Sn₂Ge₃ (space group Cm, No. 8), (001) in-plane biaxial strain of +1.5% by PBEsol → volume 27.8 Å³ per atom
Fe₃SO₆ (space group R3, No. 146), 5 GPa by SevenNet-0 (machine-learned potential) → volume 11.8 Å³ per atom
InCuO (space group Cmme, No. 67) by PBE → volume 18.8 Å³ per atom
WMoRu₆ (space group P6̄m2, No. 187), (112̄0) in-plane biaxial strain of -4.5% by PBE → volume 13.6 Å³ per atom